DFT results

Compound; Space group; Theory; Remark; Highest-frequency Γ mode without LO–TO splitting [cm^-1]
Pt₄In₃Tl; Fmmm; DFT-PBEsol; without LO-TO splitting; 173